SrNiIrGe2 (I-4m2)
functional: DFT (r2SCAN)
E_f: -0.59 eV per atom

Ni2ScP2 (I4/mmm, no. 139)
functional: DFT (r2SCAN)
unscreened Drude plasma energy: 4.10 eV
minimum unscreened ħω_p over polarizations: 3.91 eV
energy of the lowest plasmon mode: 19.51 eV
fraction of incident sunlight absorbed by an opaque specimen: 46 %
visible light transmittance of a 10 nm film: 27 %
width of the energy range where the principal components of Re ε differ in sign: 0.00 eV

MnCrSe4 (P2/m)
functional: r2SCAN+rVV10
average Bader volume per Mn atom: 10.2 Å³
average Bader volume per Cr atom: 10.2 Å³
average Bader volume per Se atom: 25.7 Å³

CuBiCsCl6 (C2, no. 5)
functional: r2SCAN+rVV10 shifted to the HSE06 gap
long-wavelength index of refraction: 1.80
ε_∞: 3.24
n at 589 nm: 1.86
long-wavelength Δn: 0.099
birefringence value (Δn) at λ = 589 nm: 0.116
direct optical absorption onset E_onset at 1 μm⁻¹: 2.58 eV

MnCaSb2 (P4/nmm, no. 129), Mössbauer hyperfine parameters of 121Sb
functional: r2SCAN+rVV10
site-averaged isomer shift δ_IS (rel. to InSb): 0.00 mm/s

CrGaNiO4 (P4122, no. 91)
functional: r2SCAN+U
Pugh's ductility index (B/G): 2.39
compressional wave velocity: 7.63 km/s
S-wave velocity V_S: 3.96 km/s
average acoustic velocity: 4.43 km/s
T_Debye: 610 K
minimum lattice thermal conductivity κ_min: 1.9 W/mK

In2Pd3P (Cmcm, no. 63)
functional: DFT (r2SCAN)
ε″ (interband, 0.5 eV): 64
ε″ (interband, 0.75 eV): 34
ε″ (interband, 1 eV): 26
ε″ (interband, 1.25 eV): 23
ε″ (interband, 1.5 eV): 20
ε″ (interband, 2 eV): 18

Sr2MnPt2 (Immm)
functional: DFT (r2SCAN)
Mn quadrupolar coupling constant C_Q (absolute value): 65.4 MHz
highest Mn NQR frequency: 17.6 MHz

In4Cl3F (Pmn21, no. 31)
functional: r2SCAN+rVV10
occupation n_2p per F atom: 5.6
F 2p-band center vs. VBM (occupied states): -5.61 eV

Sr4PI5 (C2/m, no. 12)
functional: r2SCAN+rVV10
energy above hull (E_hull): 13 meV per atom
cohesive energy of the solid: 3.70 eV per atom
mass per unit volume: 4.19 g/cc
spin-orbit-corrected formation energy per atom: -1.827 eV per atom

U3BiO4 (P4/mmm, no. 123)
functional: r2SCAN+U
volume-specific absorption cross-section σ_abs/V of a small sphere in H₂O (400–700 nm): 13 μm²/μm³
volume-specific absorption cross-section σ_abs/V of a small sphere in H₂O (700–1350 nm): 10 μm²/μm³

MnTi6P2 (P-62m, no. 189)
functional: DFT (r2SCAN)
Ti 3d PDOS at E_F (states/eV/Ti atom): 0.69
Mn 3d PDOS at E_F (states/eV/Mn atom): 0.49
P 3p PDOS at E_F (states/eV/P atom): 0.057